Computed values

Calculations on C26H10F2N4S2 [P-1] (at 4 GPa) with DFT (LDA) yield a mean electron mass of 0.82 electron masses.

With DD-RSH-CAM+SOC, we obtain for trigonal Sn2SrBa3O6 [P-3m1] a calculated smallest direct gap of 3.711 eV.